Relaxed structures from a DFT study of a Ga vacancy near the interface of pseudomorphic In0.5Ga0.5As on InP(001)

They can include metastable forms and reference structures, such as a clean host or a free molecule. Learned potentials proposed many of the starting structures, and made any amorphous part.

A periodic cell (As56Ga23In72P40, charge -1), relaxed in r2SCAN:
191
Lattice="11.8138 0 0 0 11.8138 0 0 0 35.5036" pbc="T T T"
As 4.336 1.559 0.787
As 10.243 1.556 0.798
As 1.494 4.329 0.796
As 7.402 4.327 0.79
As 4.332 7.463 0.801
As 10.245 7.466 0.786
As 1.495 10.232 0.789
As 7.397 10.245 0.801
In 5.859 5.882 2.244
In 11.759 5.887 2.244
In 11.768 11.788 2.245
Ga 2.905 2.929 2.272
Ga 8.808 2.934 2.277
Ga 2.898 8.842 2.281
Ga 8.823 8.85 2.267
In 5.85 11.806 2.255
As 1.55 1.438 3.724
As 7.456 1.448 3.735
As 4.256 4.41 3.721
As 10.158 4.424 3.725
As 1.529 7.356 3.732
As 7.463 7.36 3.702
As 4.235 10.342 3.728
As 10.171 10.328 3.73
In 5.841 2.922 5.218
In 11.743 2.908 5.188
Ga 2.884 5.869 5.181
Ga 8.794 5.894 5.193
In 11.746 8.835 5.234
In 5.869 8.862 5.163
Ga 2.869 11.781 5.233
Ga 8.811 11.787 5.21
As 1.522 4.395 6.641
As 4.258 7.368 6.592
As 4.263 1.403 6.684
As 10.145 1.454 6.671
As 7.434 4.44 6.656
As 10.121 7.353 6.692
As 1.491 10.336 6.731
As 7.438 10.323 6.661
Ga 2.871 2.893 8.096
Ga 8.715 2.896 8.139
In 5.8 5.899 8.105
In 11.735 5.857 8.131
Ga 2.911 8.8 8.087
In 5.944 0.036 8.209
Ga 8.777 8.864 8.174
In 11.616 11.753 8.247
As 4.248 4.375 9.529
As 1.55 7.358 9.536
As 1.531 1.409 9.575
As 10.123 4.388 9.57
As 4.346 10.202 9.601
As 7.578 1.385 9.693
As 7.308 7.419 9.656
As 9.995 10.287 9.751
In 5.908 2.916 10.949
Ga 2.921 5.874 10.954
In 11.76 8.814 11.005
In 11.729 2.89 11.063
Ga 8.811 5.878 11.088
As 5.891 8.935 11.119
Ga 2.927 11.768 11.058
In 8.391 11.136 11.97
As 4.362 7.398 12.348
As 4.276 1.497 12.435
As 1.586 4.421 12.451
As 7.473 4.38 12.505
As 10.273 7.273 12.488
As 1.532 10.33 12.488
As 10.173 1.394 12.554
In 6.116 0.033 13.6
Ga 8.965 9.037 13.67
Ga 2.978 2.982 13.892
In 5.999 5.986 13.945
Ga 3.021 8.928 13.87
In 0.033 0.057 14.043
Ga 8.916 2.942 13.969
In 0.06 5.882 13.984
As 4.484 10.393 15.232
As 4.36 4.454 15.347
As 7.631 7.544 15.287
As 1.683 1.547 15.424
As 7.524 1.476 15.386
As 10.251 4.423 15.432
As 1.685 7.435 15.36
As 10.285 10.291 15.44
Ga 3.099 0.024 16.752
Ga 8.915 0 16.813
Ga 3.017 5.934 16.806
Ga 8.902 5.994 16.776
In 5.975 8.898 16.804
In 0.047 2.97 16.915
In 5.963 2.983 16.85
In 0.105 8.892 16.902
As 4.434 1.414 18.302
As 10.31 1.389 18.319
As 1.598 4.564 18.311
As 7.503 4.578 18.276
As 4.437 7.33 18.274
As 10.335 7.319 18.303
As 7.486 10.448 18.306
As 1.671 10.477 18.286
In 8.898 2.989 19.846
In 0.072 0.009 19.885
In 5.959 0.022 19.908
In 2.998 2.971 19.857
In 0.039 5.928 19.913
In 5.954 5.931 19.89
In 3.024 8.88 19.859
In 8.906 8.882 19.855
P 1.513 1.517 21.37
P 7.421 1.53 21.369
P 4.48 4.434 21.363
P 10.38 4.428 21.375
P 1.517 7.432 21.365
P 7.419 7.425 21.369
P 4.487 10.34 21.381
P 10.398 10.337 21.36
In 2.987 0.013 22.832
In 8.903 0.019 22.817
In 2.987 5.922 22.825
In 8.89 5.922 22.831
In 0.03 2.963 22.867
In 5.938 2.972 22.866
In 0.036 8.875 22.866
In 5.947 8.873 22.872
P 4.452 1.488 24.334
P 10.359 1.484 24.337
P 1.509 4.454 24.33
P 7.415 4.454 24.337
P 4.452 7.392 24.334
P 10.36 7.393 24.332
P 1.509 10.361 24.337
P 7.426 10.366 24.329
In 0.018 0.007 25.816
In 5.928 0.009 25.809
In 2.97 2.963 25.812
In 8.876 2.962 25.814
In 0.018 5.914 25.811
In 5.923 5.915 25.815
In 2.971 8.868 25.813
In 8.881 8.871 25.811
P 1.487 1.487 27.297
P 7.393 1.487 27.298
P 4.442 4.44 27.298
P 10.35 4.441 27.296
P 1.486 7.393 27.297
P 7.395 7.396 27.294
P 4.445 10.349 27.294
P 10.351 10.347 27.3
In 2.956 0.002 28.778
In 8.861 0.002 28.78
In 0.001 2.955 28.777
In 5.908 2.955 28.779
In 2.954 5.909 28.779
In 8.862 5.91 28.778
In 0.002 8.861 28.78
In 5.909 8.863 28.776
P 4.42 1.487 30.261
P 10.327 1.488 30.259
P 1.477 4.425 30.259
P 7.384 4.428 30.259
P 4.421 7.396 30.257
P 10.326 7.395 30.262
P 1.479 10.334 30.26
P 7.384 10.332 30.26
In 5.892 5.904 31.724
In 11.799 5.9 31.724
In 5.893 11.807 31.725
In 11.798 11.809 31.724
In 2.938 2.949 31.765
In 8.846 2.95 31.762
In 2.941 8.855 31.763
In 8.844 8.856 31.766
P 1.449 1.451 33.226
P 7.357 1.452 33.222
P 10.323 4.449 33.225
P 4.415 4.452 33.224
P 1.452 7.356 33.221
P 7.354 7.36 33.227
P 4.418 10.354 33.226
P 10.321 10.358 33.226
In 5.876 2.942 34.685
In 11.781 2.94 34.692
In 2.921 5.895 34.74
In 8.828 5.895 34.737
In 5.875 8.849 34.698
In 11.785 8.847 34.683
In 2.923 11.8 34.737
In 8.827 11.805 34.741

A periodic cell (As56Ga23In72P40, charge -2, net moment 1 μB), relaxed in r2SCAN:
191
Lattice="11.8138 0 0 0 11.8138 0 0 0 35.5036" pbc="T T T"
As 4.338 1.596 0.798
As 10.248 1.591 0.781
As 1.503 4.365 0.779
As 7.408 4.376 0.802
As 4.348 7.502 0.779
As 10.249 7.509 0.799
As 1.498 10.278 0.798
As 7.409 10.29 0.778
In 11.782 5.924 2.244
In 5.884 0.038 2.256
In 11.773 0.034 2.26
Ga 2.903 2.979 2.286
Ga 8.826 2.972 2.278
In 5.883 5.962 2.265
Ga 2.934 8.889 2.271
Ga 8.826 8.917 2.277
As 1.536 1.505 3.74
As 7.483 1.492 3.735
As 4.28 4.466 3.701
As 10.18 4.46 3.71
As 1.573 7.398 3.7
As 7.468 7.461 3.727
As 4.279 10.382 3.715
As 10.162 10.403 3.744
Ga 2.925 0.036 5.193
In 5.876 2.991 5.206
Ga 2.926 5.927 5.178
Ga 8.82 5.949 5.157
In 11.786 8.895 5.172
Ga 8.82 0.049 5.278
In 11.71 2.951 5.255
In 5.901 8.971 5.253
As 4.306 1.464 6.644
As 1.57 4.444 6.622
As 7.48 4.507 6.612
As 4.289 7.415 6.617
As 10.198 7.398 6.613
As 1.554 10.373 6.64
As 10.078 1.554 6.788
As 7.433 10.47 6.793
In 11.744 0.012 8.129
Ga 2.981 2.989 8.083
In 0.007 5.94 8.094
In 5.842 5.907 8.106
Ga 2.928 8.866 8.087
Ga 8.859 8.88 8.095
Ga 8.598 3.041 8.339
In 5.912 0.238 8.405
As 1.61 1.464 9.537
As 10.248 4.477 9.549
As 1.666 7.326 9.546
As 7.514 7.366 9.546
As 4.28 10.319 9.536
As 4.485 4.24 9.591
As 10.203 10.298 9.589
In 6.61 2.367 10.233
Ga 3.07 5.789 10.944
Ga 3.016 0.022 11.036
In 11.808 2.937 10.97
Ga 8.863 5.867 11.038
In 0.044 8.814 10.964
In 5.929 8.88 10.968
As 8.612 0.249 11.147
As 4.522 1.584 12.241
As 7.438 4.223 12.25
As 4.368 7.336 12.444
As 1.623 10.312 12.449
As 1.622 4.396 12.451
As 10.259 7.353 12.466
As 10.249 1.453 12.564
As 7.503 10.347 12.56
Ga 3.063 2.885 13.787
In 5.954 5.761 13.819
In 5.835 0.071 13.908
Ga 8.828 2.993 13.877
In 0.038 5.875 13.93
Ga 2.985 8.821 13.874
Ga 8.922 8.817 13.917
In 0.053 11.734 13.971
As 1.661 1.486 15.345
As 7.512 7.329 15.323
As 7.514 1.493 15.38
As 4.325 4.366 15.359
As 10.228 4.39 15.384
As 1.627 7.389 15.385
As 4.321 10.29 15.374
As 10.227 10.284 15.425
In 0.034 2.92 16.838
Ga 2.985 5.877 16.79
Ga 8.879 5.892 16.803
In 5.932 8.812 16.823
Ga 2.968 11.79 16.802
Ga 8.858 11.81 16.813
In 5.921 2.939 16.872
In 0.029 8.831 16.892
As 4.376 1.361 18.307
As 10.292 1.368 18.3
As 1.556 4.507 18.292
As 7.463 4.517 18.31
As 4.384 7.269 18.296
As 10.28 7.269 18.316
As 1.558 10.424 18.318
As 7.45 10.401 18.289
In 2.962 2.938 19.856
In 8.876 2.941 19.855
In 0.014 5.883 19.902
In 5.919 5.896 19.907
In 2.972 8.842 19.857
In 8.868 8.851 19.861
In 0.007 11.802 19.911
In 5.915 11.788 19.898
P 1.475 1.492 21.378
P 7.383 1.486 21.364
P 4.441 4.399 21.372
P 10.35 4.398 21.378
P 1.477 7.394 21.369
P 7.382 7.4 21.378
P 4.442 10.304 21.379
P 10.347 10.308 21.378
In 2.958 5.899 22.831
In 8.866 5.901 22.832
In 2.957 11.807 22.832
In 8.862 11.809 22.832
In 0.004 2.946 22.876
In 5.912 2.943 22.865
In 0.006 8.851 22.869
In 5.912 8.854 22.877
P 4.424 1.468 24.336
P 10.328 1.468 24.338
P 1.482 4.438 24.338
P 7.387 4.435 24.334
P 4.422 7.374 24.338
P 10.331 7.375 24.338
P 1.48 10.342 24.336
P 7.388 10.346 24.339
In 5.904 0.001 25.819
In 11.81 -0.001 25.817
In 2.952 2.954 25.817
In 8.856 2.954 25.817
In 5.904 5.906 25.816
In 11.812 5.907 25.818
In 2.95 8.86 25.817
In 8.858 8.862 25.817
P 1.466 1.483 27.296
P 7.373 1.484 27.299
P 4.423 4.437 27.298
P 10.33 4.436 27.297
P 1.467 7.39 27.298
P 7.373 7.391 27.296
P 4.423 10.343 27.297
P 10.329 10.344 27.299
In 2.943 0.008 28.782
In 8.85 0.009 28.786
In 5.897 2.962 28.783
In 11.803 2.961 28.783
In 2.944 5.915 28.785
In 8.851 5.916 28.781
In 5.897 8.869 28.783
In 11.804 8.868 28.783
P 4.407 1.499 30.255
P 10.315 1.5 30.26
P 1.466 4.436 30.259
P 7.373 4.439 30.255
P 4.409 7.406 30.259
P 10.316 7.405 30.256
P 1.467 10.343 30.256
P 7.372 10.345 30.26
In 5.888 0.019 31.73
In 11.798 0.014 31.728
In 5.892 5.923 31.729
In 11.796 5.923 31.73
In 2.936 2.968 31.769
In 8.841 2.973 31.769
In 2.936 8.877 31.769
In 8.845 8.875 31.768
P 1.449 1.473 33.221
P 7.348 1.486 33.22
P 4.415 4.473 33.218
P 10.319 4.477 33.222
P 1.447 7.384 33.221
P 7.358 7.382 33.221
P 4.411 10.383 33.221
P 10.323 10.378 33.219
In 2.929 0.022 34.75
In 8.835 0.028 34.729
In 5.878 2.983 34.707
In 11.787 2.973 34.69
In 2.932 5.928 34.739
In 5.886 8.887 34.691
In 11.79 8.882 34.699
In 8.837 5.932 34.752

A periodic cell (As56Ga23In72P40, charge +2, net moment 1 μB), relaxed in r2SCAN:
191
Lattice="11.8138 0 0 0 11.8138 0 0 0 35.5036" pbc="T T T"
As 4.391 1.52 0.799
As 10.297 1.519 0.778
As 1.546 4.282 0.787
As 7.46 4.283 0.79
As 4.388 7.434 0.777
As 10.303 7.406 0.803
As 1.551 10.197 0.783
As 7.454 10.191 0.787
In 0.004 5.815 2.245
In 5.912 5.853 2.203
Ga 2.967 8.806 2.248
Ga 8.877 8.8 2.247
In 0.021 11.769 2.212
In 5.929 11.76 2.228
Ga 2.958 2.898 2.263
Ga 8.873 2.882 2.252
As 1.617 1.395 3.728
As 7.538 1.395 3.73
As 10.253 4.298 3.746
As 4.322 4.391 3.7
As 1.617 7.302 3.693
As 7.534 7.289 3.698
As 4.312 10.308 3.712
As 10.224 10.308 3.692
In 5.917 2.896 5.147
Ga 8.866 5.774 5.135
In 0.048 8.847 5.112
In 5.914 8.79 5.115
Ga 2.962 5.842 5.163
Ga 2.964 11.763 5.21
Ga 8.927 11.775 5.196
In 11.812 2.777 5.268
As 10.29 7.267 6.536
As 1.594 4.364 6.625
As 4.348 7.315 6.605
As 7.5 10.317 6.631
As 4.348 1.435 6.66
As 7.529 4.326 6.654
As 1.59 10.29 6.655
As 10.296 1.231 6.84
Ga 8.614 8.494 7.745
Ga 2.967 8.788 8.033
Ga 2.929 2.892 8.091
Ga 8.923 2.867 8.117
In 5.899 5.817 8.077
In 0.042 5.854 8.114
In 5.902 11.757 8.161
In 11.744 11.369 8.454
As 1.536 1.412 9.531
As 1.574 7.418 9.535
As 7.47 1.496 9.647
As 4.266 4.414 9.553
As 10.215 4.42 9.559
As 7.472 7.373 9.553
As 4.244 10.325 9.553
In 11.749 9.252 10.582
As 8.955 0.027 11.018
Ga 2.926 0.051 11.036
In 0.016 2.953 10.999
Ga 2.933 5.953 11.001
Ga 8.916 5.969 11.005
In 5.897 8.934 10.99
In 5.87 3.038 11.093
As 10.29 7.628 12.249
As 1.523 10.375 12.412
As 4.278 1.532 12.495
As 10.161 1.563 12.54
As 1.557 4.497 12.465
As 7.491 4.552 12.473
As 4.318 7.428 12.46
As 7.455 10.485 12.491
In 11.784 6.086 13.845
Ga 2.917 3.029 13.931
Ga 2.911 8.913 13.877
Ga 8.902 8.941 13.852
In 11.81 0.022 13.966
In 5.85 0.123 14.028
Ga 8.792 3.087 13.97
In 5.887 5.986 13.99
As 10.225 4.544 15.341
As 1.566 1.571 15.392
As 7.494 1.587 15.433
As 4.293 4.459 15.403
As 1.583 7.475 15.379
As 7.52 7.513 15.355
As 4.267 10.355 15.381
As 10.199 10.363 15.402
Ga 2.925 0.057 16.834
Ga 2.934 5.966 16.833
Ga 8.853 5.998 16.82
Ga 8.854 0.061 16.852
In 5.879 3.025 16.942
In 11.787 3.054 16.877
In 5.898 8.928 16.889
In 11.805 8.913 16.909
As 4.345 1.421 18.321
As 10.271 1.454 18.303
As 1.532 4.585 18.316
As 7.452 4.603 18.308
As 4.364 7.339 18.301
As 10.266 7.34 18.323
As 1.531 10.487 18.32
As 7.436 10.491 18.317
In 5.891 0.044 19.946
In 11.801 0.058 19.934
In 2.935 2.999 19.895
In 8.847 3.008 19.89
In 5.896 5.959 19.938
In 11.801 5.951 19.945
In 2.948 8.904 19.889
In 8.846 8.91 19.895
P 1.464 1.536 21.387
P 7.371 1.54 21.378
P 4.434 4.445 21.377
P 10.339 4.443 21.386
P 1.469 7.443 21.38
P 7.372 7.444 21.385
P 4.432 10.348 21.386
P 10.34 10.359 21.377
In 2.945 0.028 22.859
In 8.851 0.033 22.855
In 5.898 2.985 22.896
In 11.804 2.983 22.901
In 2.947 5.936 22.856
In 8.852 5.937 22.859
In 5.899 8.889 22.901
In 11.807 8.894 22.892
P 4.425 1.49 24.344
P 10.329 1.488 24.346
P 1.483 4.458 24.344
P 7.388 4.458 24.345
P 4.424 7.395 24.346
P 10.333 7.399 24.341
P 1.482 10.364 24.345
P 7.39 10.367 24.344
In 5.903 0.013 25.834
In 11.809 0.012 25.833
In 2.949 2.966 25.833
In 8.855 2.966 25.834
In 5.903 5.919 25.834
In 11.81 5.921 25.832
In 2.949 8.872 25.833
In 8.857 8.874 25.831
P 1.478 1.479 27.304
P 7.386 1.479 27.306
P 4.435 4.433 27.304
P 10.343 4.433 27.304
P 1.479 7.386 27.305
P 7.386 7.387 27.303
P 4.435 10.34 27.304
P 10.342 10.34 27.304
In -0.001 2.947 28.788
In 5.906 2.949 28.787
In 2.953 5.902 28.788
In 8.859 5.902 28.787
In 0 8.856 28.786
In 5.907 8.855 28.787
In 2.953 11.809 28.788
In 8.861 11.809 28.789
P 4.431 1.471 30.262
P 10.339 1.468 30.267
P 1.49 4.407 30.263
P 7.396 4.408 30.263
P 4.432 7.377 30.264
P 10.338 7.377 30.261
P 1.489 10.314 30.263
P 7.397 10.314 30.264
In 0.003 5.886 31.719
In 5.91 5.884 31.723
In 0.004 11.788 31.727
In 5.911 11.794 31.719
In 2.958 2.932 31.762
In 8.862 2.931 31.762
In 2.956 8.839 31.762
In 8.865 8.837 31.761
P 1.483 1.422 33.225
P 7.386 1.422 33.226
P 4.447 4.421 33.228
P 10.353 4.424 33.221
P 1.48 7.328 33.223
P 7.389 7.328 33.225
P 4.447 10.333 33.221
P 10.356 10.32 33.231
In 0.006 2.917 34.669
In 5.912 2.914 34.68
In 2.955 5.867 34.726
In 8.867 5.866 34.727
In 0.007 8.81 34.685
In 5.914 8.826 34.667
In 2.966 11.778 34.727
In 8.867 11.77 34.724

A periodic cell (As56Ga23In72P40, charge +3), relaxed in HSE06:
191
Lattice="11.8138 0 0 0 11.8138 0 0 0 35.5036" pbc="T T T"
As 4.378 1.546 0.741
As 10.291 1.536 0.724
As 1.538 4.312 0.737
As 7.442 4.312 0.737
As 4.379 7.449 0.733
As 10.288 7.438 0.733
As 1.541 10.223 0.729
As 7.44 10.218 0.731
In 5.902 5.875 2.15
In 0.024 11.801 2.14
In 5.918 11.792 2.145
Ga 2.96 2.933 2.2
Ga 8.86 2.905 2.175
In 0.005 5.873 2.152
Ga 2.955 8.831 2.184
Ga 8.852 8.814 2.175
As 10.225 4.382 3.641
As 4.319 10.333 3.647
As 10.223 10.327 3.615
As 1.611 1.429 3.676
As 7.506 1.429 3.667
As 4.317 4.423 3.669
As 1.606 7.331 3.654
As 7.507 7.32 3.662
In 11.805 8.84 5.034
In 0.009 2.923 5.103
In 5.908 2.924 5.101
Ga 8.842 5.802 5.085
Ga 2.957 5.88 5.124
In 5.891 8.817 5.07
Ga 2.999 11.8 5.123
Ga 8.879 11.759 5.074
As 10.274 7.282 6.514
As 10.183 1.43 6.621
As 4.356 1.455 6.636
As 1.595 4.397 6.602
As 7.492 4.37 6.63
As 4.328 7.36 6.598
As 1.614 10.254 6.564
As 7.489 10.332 6.59
Ga 8.568 8.486 7.705
In 0.297 0.243 7.828
Ga 8.868 2.929 8.114
Ga 2.993 2.967 8.062
In -0.001 5.843 8.075
In 5.896 5.871 8.063
Ga 3 8.846 8.062
In 5.925 11.785 8.126
As 1.613 7.356 9.493
As 1.626 1.525 9.61
As 4.335 4.416 9.566
As 10.224 4.408 9.56
As 7.486 7.381 9.566
As 4.31 10.327 9.556
As 7.505 1.465 9.657
Ga 2.989 0.008 11.021
Ga 2.979 5.902 11.032
Ga 8.868 5.885 11.001
In 5.924 8.915 11.036
As 9.007 11.792 10.992
In 5.891 2.981 11.115
In 11.794 2.969 11.066
In 0.28 8.63 11.287
As 4.281 1.497 12.518
As 10.149 1.515 12.547
As 1.563 4.479 12.505
As 7.467 4.513 12.511
As 4.33 7.415 12.491
As 10.171 7.413 12.476
As 1.599 10.438 12.535
As 7.499 10.482 12.491
Ga 2.922 2.998 13.973
Ga 8.779 3.037 14.004
In 11.8 5.946 14.028
In 5.881 5.961 14.039
Ga 2.973 8.887 13.982
Ga 8.864 8.945 13.968
In 11.771 0.029 14.054
In 5.874 0.097 14.052
As 1.566 1.552 15.439
As 4.296 4.43 15.442
As 10.201 4.443 15.442
As 1.59 7.452 15.438
As 7.493 7.482 15.42
As 4.316 10.343 15.444
As 7.485 1.558 15.478
As 10.207 10.336 15.475
Ga 2.934 0.035 16.887
Ga 8.845 0.04 16.917
Ga 2.944 5.935 16.892
Ga 8.847 5.964 16.886
In 5.88 3.001 16.992
In 11.796 2.996 16.976
In 0.003 8.882 16.984
In 5.902 8.897 16.977
As 4.344 1.408 18.368
As 10.263 1.417 18.375
As 1.531 4.561 18.369
As 7.44 4.575 18.362
As 4.357 7.316 18.362
As 10.263 7.317 18.371
As 1.537 10.467 18.369
As 7.436 10.469 18.379
In 2.937 2.981 19.945
In 8.844 2.99 19.942
In 2.946 8.886 19.941
In 8.851 8.889 19.948
In 5.888 0.031 19.991
In 11.804 0.028 19.988
In 5.895 5.938 19.988
In 11.801 5.932 19.99
P 1.461 1.521 21.42
P 7.366 1.526 21.415
P 4.428 4.431 21.415
P 10.335 4.431 21.419
P 1.463 7.428 21.416
P 7.369 7.429 21.419
P 4.428 10.337 21.419
P 10.338 10.339 21.418
In 2.943 0.018 22.887
In 8.849 0.022 22.882
In 5.895 2.974 22.923
In 11.802 2.972 22.924
In 2.944 5.926 22.884
In 8.85 5.926 22.887
In 5.898 8.88 22.924
In 11.806 8.879 22.923
P 4.419 1.483 24.361
P 10.324 1.482 24.361
P 1.477 4.451 24.36
P 7.383 4.451 24.361
P 4.419 7.389 24.36
P 10.327 7.39 24.361
P 1.477 10.357 24.362
P 7.384 10.36 24.36
In 5.9 0.01 25.837
In 11.806 0.009 25.837
In 2.945 2.963 25.837
In 8.852 2.962 25.837
In 5.899 5.917 25.837
In 11.807 5.916 25.837
In 2.946 8.869 25.837
In 8.853 8.87 25.836
P 1.472 1.48 27.302
P 7.379 1.48 27.303
P 4.428 4.434 27.302
P 10.335 4.433 27.302
P 1.472 7.387 27.302
P 7.379 7.388 27.301
P 4.429 10.341 27.302
P 10.335 10.341 27.302
In 2.949 0 28.77
In 8.856 -0.001 28.77
In 5.902 2.953 28.769
In 11.808 2.953 28.77
In 2.949 5.907 28.77
In 8.855 5.906 28.769
In 5.902 8.86 28.77
In 11.809 8.86 28.769
P 4.425 1.478 30.243
P 10.332 1.477 30.244
P 1.481 4.417 30.243
P 7.388 4.417 30.244
P 4.424 7.385 30.244
P 10.331 7.384 30.242
P 1.481 10.324 30.243
P 7.389 10.323 30.244
In 2.951 2.944 31.721
In 8.857 2.942 31.722
In 5.904 5.896 31.685
In 11.811 5.898 31.684
In 8.857 8.847 31.72
In 2.95 8.851 31.721
In -0.001 11.803 31.685
In 5.906 11.805 31.684
P 1.474 1.44 33.187
P 7.379 1.439 33.19
P 4.437 4.437 33.188
P 10.345 4.436 33.185
P 1.472 7.346 33.188
P 7.379 7.345 33.188
P 4.438 10.345 33.185
P 10.346 10.338 33.185
In 0.002 2.938 34.615
In 5.905 2.935 34.619
In -0.001 8.839 34.619
In 5.903 8.84 34.614
In 2.952 5.887 34.667
In 8.858 5.882 34.664
In 2.958 11.798 34.665
In 8.862 11.787 34.661

A periodic cell (As56Ga23In72P40, charge +1), relaxed in HSE06:
191
Lattice="11.8138 0 0 0 11.8138 0 0 0 35.5036" pbc="T T T"
As 4.381 1.606 0.755
As 10.287 1.609 0.765
As 1.534 4.384 0.766
As 7.441 4.383 0.758
As 4.377 7.512 0.762
As 10.287 7.515 0.757
As 1.534 10.287 0.758
As 7.44 10.298 0.767
In 0.014 0.05 2.197
In 5.917 0.062 2.208
Ga 2.971 3.003 2.231
Ga 8.87 3.01 2.236
In 0.011 5.965 2.202
In 5.919 5.956 2.198
Ga 2.958 8.909 2.235
Ga 8.871 8.912 2.23
As 1.62 1.508 3.687
As 7.507 1.536 3.704
As 4.321 4.504 3.694
As 10.216 4.521 3.697
As 1.601 7.426 3.705
As 7.511 7.426 3.688
As 4.32 10.406 3.689
As 10.229 10.409 3.69
In 0.028 3.028 5.106
In 5.914 8.915 5.139
Ga 2.978 0.056 5.172
Ga 8.865 0.058 5.154
In 5.933 3.051 5.168
Ga 2.973 5.97 5.171
Ga 8.865 5.99 5.183
In 0.01 8.93 5.158
As 4.361 1.539 6.632
As 10.246 1.559 6.584
As 1.597 4.493 6.619
As 4.34 7.448 6.646
As 1.617 10.388 6.648
As 7.5 10.395 6.625
As 7.482 4.564 6.683
As 10.217 7.484 6.666
In 0.043 0.122 8.047
Ga 8.924 3.069 8.029
In 5.907 0.021 8.11
Ga 2.991 3.031 8.059
In 0.017 5.989 8.078
Ga 2.997 8.919 8.121
Ga 8.817 8.938 8.141
In 5.937 6.083 8.213
As 1.629 1.558 9.527
As 7.569 1.566 9.504
As 10.222 4.529 9.547
As 4.348 4.48 9.557
As 1.59 7.453 9.568
As 4.381 10.353 9.63
As 10.245 10.478 9.553
As 7.448 7.632 9.77
As 8.753 0.017 11.035
Ga 2.974 0.053 10.971
In 0.03 3.036 10.952
In 5.896 2.96 11.036
Ga 2.97 5.953 11.014
Ga 8.805 5.958 11.013
In 0.011 8.947 11.051
In 6.006 9.247 11.464
As 10.259 1.485 12.374
As 4.374 1.404 12.486
As 1.624 4.432 12.474
As 7.493 4.439 12.48
As 4.346 7.407 12.475
As 10.256 7.364 12.467
As 1.649 10.358 12.484
In 5.969 11.378 13.609
Ga 2.972 2.895 13.917
Ga 8.804 2.868 13.894
In 5.852 5.86 13.946
In -0.001 11.77 13.911
In 0.008 5.832 13.99
Ga 2.948 8.792 13.96
Ga 9.08 8.509 14.243
As 7.426 1.259 15.198
As 1.569 1.466 15.385
As 4.301 4.342 15.412
As 10.188 4.314 15.382
As 1.573 7.352 15.429
As 4.316 10.269 15.383
As 10.22 10.293 15.409
As 7.431 7.289 15.498
In 5.904 2.78 16.791
Ga 2.944 11.766 16.815
Ga 8.797 11.776 16.823
In 11.799 2.902 16.913
Ga 2.942 5.846 16.861
Ga 8.845 5.772 16.891
In 5.858 8.846 16.948
In 11.811 8.794 16.945
As 4.35 1.322 18.314
As 10.242 1.324 18.306
As 7.397 4.371 18.294
As 1.52 4.472 18.338
As 4.349 7.231 18.344
As 10.245 7.22 18.333
As 1.534 10.391 18.326
As 7.437 10.386 18.343
In 2.948 2.904 19.891
In 8.847 2.886 19.904
In 5.899 5.82 19.916
In 2.938 8.813 19.905
In 8.846 8.805 19.906
In 5.888 11.771 19.944
In 11.792 11.766 19.93
In 11.803 5.861 19.951
P 7.359 1.449 21.398
P 1.452 1.454 21.376
P 4.421 4.361 21.389
P 10.323 4.363 21.384
P 7.355 7.339 21.371
P 1.453 7.365 21.394
P 4.42 10.275 21.39
P 10.328 10.273 21.387
In 5.897 2.918 22.897
In 11.805 2.917 22.887
In 2.946 5.871 22.854
In 8.849 5.869 22.854
In 5.897 8.814 22.881
In 11.803 8.829 22.896
In 2.939 11.782 22.853
In 8.85 11.774 22.86
P 4.409 1.441 24.342
P 10.32 1.441 24.34
P 1.468 4.408 24.339
P 7.376 4.41 24.344
P 4.412 7.347 24.341
P 10.316 7.348 24.34
P 1.469 10.319 24.344
P 7.373 10.306 24.337
In 2.947 2.935 25.823
In 8.856 2.934 25.823
In 5.901 5.889 25.825
In 11.808 5.888 25.821
In 2.948 8.842 25.822
In 8.853 8.839 25.824
In 5.9 11.791 25.819
In 11.807 11.797 25.825
P 1.466 1.466 27.295
P 7.372 1.463 27.291
P 4.421 4.419 27.294
P 10.329 4.419 27.294
P 1.466 7.372 27.293
P 7.373 7.372 27.296
P 4.422 10.325 27.294
P 10.328 10.325 27.293
In 5.905 2.951 28.771
In 11.812 2.953 28.773
In 2.951 5.906 28.773
In 8.859 5.905 28.774
In 5.905 8.859 28.773
In 11.812 8.859 28.772
In 2.952 11.812 28.774
In 8.858 11.812 28.772
P 4.42 1.489 30.247
P 10.326 1.49 30.245
P 1.477 4.429 30.247
P 7.383 4.429 30.247
P 4.42 7.396 30.247
P 10.326 7.397 30.248
P 1.476 10.336 30.247
P 7.383 10.336 30.247
In 0.002 0.017 31.704
In 5.91 0.015 31.705
In 2.956 2.969 31.741
In 8.864 2.969 31.74
In 0.003 5.923 31.704
In 5.909 5.924 31.706
In 2.956 8.876 31.741
In 8.862 8.877 31.742
P 1.469 1.479 33.203
P 7.379 1.478 33.201
P 4.435 4.474 33.202
P 10.343 4.474 33.202
P 1.47 7.384 33.202
P 7.375 7.388 33.205
P 4.436 10.381 33.202
P 10.341 10.383 33.201
In 5.916 2.986 34.65
In 0.007 8.894 34.65
In 2.961 0.032 34.7
In 8.868 0.035 34.703
In 0.008 2.988 34.656
In 2.96 5.939 34.702
In 8.868 5.94 34.699
In 5.913 8.897 34.659
